Computed values

We ran r2SCAN on Y2Rh12Ge7 (P-6) and found that its mean Bader atomic volume of yttrium is 14.8 Å3, its mean Bader atomic volume of rhodium is 17.0 Å3 and its mean Bader atomic volume of germanium is 13.4 Å3.

We ran r2SCAN on Zn2Tl3F7 (I4/mmm) and found that its mean Bader atomic volume of thallium is 26.6 Å3, its mean Bader atomic volume of zinc is 8.4 Å3 and its mean Bader atomic volume of fluorine is 13.0 Å3.

When Zn8Au3Pt (Fmmm) is calculated with r2SCAN, the mean Bader atomic volume of platinum is 23.1 Å3, the mean Bader atomic volume of gold is 23.6 Å3 and the mean Bader atomic volume of zinc is 14.1 Å3.

When Ag6W3O20Te4 (C2/c) is calculated with r2SCAN, the mean Bader atomic volume of silver is 19.5 Å3, the mean Bader atomic volume of tungsten is 9.3 Å3, the mean Bader atomic volume of tellurium is 16.7 Å3 and the mean Bader atomic volume of oxygen is 13.3 Å3.

We ran r2SCAN+U on SrCa7Mn5Ti3O23 (P1) and found that its mean Bader atomic volume of strontium is 14.8 Å3, its mean Bader atomic volume of calcium is 11.4 Å3, its mean Bader atomic volume of manganese is 7.4 Å3, its mean Bader atomic volume of titanium is 7.0 Å3 and its mean Bader atomic volume of oxygen is 12.4 Å3.

We ran r2SCAN+U on Cu3ZnF8 (Cm) and found that its mean Bader atomic volume of copper is 9.6 Å3, its mean Bader atomic volume of zinc is 9.0 Å3 and its mean Bader atomic volume of fluorine is 14.4 Å3.

We ran r2SCAN+rVV10 on FeMnSb6 (C2/m) and found that its mean Bader atomic volume of manganese is 13.8 Å3, its mean Bader atomic volume of iron is 13.4 Å3 and its mean Bader atomic volume of antimony is 28.3 Å3.

We ran r2SCAN on Cr2SrRb2O8 (R-3m) and found that its mean Bader atomic volume of rubidium is 22.9 Å3, its mean Bader atomic volume of strontium is 17.7 Å3, its mean Bader atomic volume of chromium is 7.1 Å3 and its mean Bader atomic volume of oxygen is 16.2 Å3.

We ran r2SCAN on Pt8Ni (I4/mmm) and found that its mean Bader atomic volume of nickel is 9.8 Å3 and its mean Bader atomic volume of platinum is 15.6 Å3.

When SrAg3Au (Cmcm) is calculated with r2SCAN, the mean Bader atomic volume of strontium is 19.6 Å3, the mean Bader atomic volume of silver is 22.2 Å3 and the mean Bader atomic volume of gold is 27.9 Å3.

When 6H-perovskite Ru2YBa3O9 is calculated with r2SCAN, the mean Bader atomic volume of barium is 22.8 Å3, the mean Bader atomic volume of yttrium is 11.7 Å3, the mean Bader atomic volume of ruthenium is 9.9 Å3 and the mean Bader atomic volume of oxygen is 13.2 Å3.

We ran r2SCAN+rVV10 on LaSr2Te3 (P-3m1) and found that its mean Bader atomic volume of strontium is 20.4 Å3, its mean Bader atomic volume of lanthanum is 25.3 Å3 and its mean Bader atomic volume of tellurium is 49.2 Å3.

We ran r2SCAN+rVV10 on C15H13FN2O (C2) and found that its mean Bader atomic volume of carbon is 10.1 Å3, its mean Bader atomic volume of hydrogen is 5.9 Å3, its mean Bader atomic volume of oxygen is 17.4 Å3, its mean Bader atomic volume of nitrogen is 16.3 Å3 and its mean Bader atomic volume of fluorine is 15.7 Å3.

When Zn2AuHf (F-43m) is calculated with r2SCAN, the mean Bader atomic volume of hafnium is 13.9 Å3, the mean Bader atomic volume of gold is 23.1 Å3 and the mean Bader atomic volume of zinc is 14.8 Å3.

When RhIn3 (Pnma) is calculated with r2SCAN, the mean Bader atomic volume of rhodium is 20.5 Å3 and the mean Bader atomic volume of indium is 20.8 Å3.

When La2GeI2 (R-3m) is calculated with r2SCAN+rVV10, the mean Bader atomic volume of lanthanum is 24.2 Å3, the mean Bader atomic volume of germanium is 38.3 Å3 and the mean Bader atomic volume of iodine is 50.0 Å3.

When Mn3YRa4O12 (R-3m) is calculated with r2SCAN+U, the mean Bader atomic volume of radium is 25.2 Å3, the mean Bader atomic volume of yttrium is 11.8 Å3, the mean Bader atomic volume of manganese is 6.6 Å3 and the mean Bader atomic volume of oxygen is 13.0 Å3.

We ran r2SCAN+rVV10 on Re2Cs2S5 (R-3c) and found that its mean Bader atomic volume of cesium is 38.1 Å3, its mean Bader atomic volume of rhenium is 13.4 Å3 and its mean Bader atomic volume of sulfur is 28.5 Å3.

When ScRhBi (F-43m) is calculated with r2SCAN, the mean Bader atomic volume of scandium is 11.9 Å3, the mean Bader atomic volume of rhodium is 24.3 Å3 and the mean Bader atomic volume of bismuth is 29.6 Å3.

We ran r2SCAN on Sc5Co2Al4 (Pbam) and found that its mean Bader atomic volume of scandium is 11.8 Å3, its mean Bader atomic volume of cobalt is 21.4 Å3 and its mean Bader atomic volume of aluminum is 23.3 Å3.

When KSeF5 (Pnma) is calculated with r2SCAN, the mean Bader atomic volume of potassium is 19.9 Å3, the mean Bader atomic volume of selenium is 11.1 Å3 and the mean Bader atomic volume of fluorine is 15.1 Å3.

We ran r2SCAN+rVV10 on Sn3Sb (C222) and found that its mean Bader atomic volume of tin is 26.8 Å3 and its mean Bader atomic volume of antimony is 29.7 Å3.

We ran r2SCAN+U+rVV10 on WLiCl6 (P1) and found that its mean Bader atomic volume of lithium is 3.5 Å3, its mean Bader atomic volume of tungsten is 11.7 Å3 and its mean Bader atomic volume of chlorine is 28.7 Å3.

We ran r2SCAN+U on NiLiK2Cl6 (R-3m) and found that its mean Bader atomic volume of potassium is 21.9 Å3, its mean Bader atomic volume of lithium is 3.5 Å3, its mean Bader atomic volume of nickel is 9.3 Å3 and its mean Bader atomic volume of chlorine is 29.6 Å3.